a vacancy on the Si site near the interface of SiO2 on the polar faces of 4H-polytype SiC, model 4 (within the 4H-SiC layer, 6.4 Å from its C-polar (000-1) face adjoining SiO2 at interface 2, site bonded to 4 C) was studied in HISS (remark: one site in one model; shallow levels aren't counted; the defect moves or rebonds away from this site), where its most stable defect charge state at the valence-band edge of 4H-SiC equals 2 e and its stable charge state for E_F at the 4H-SiC conduction band minimum equals -3 e.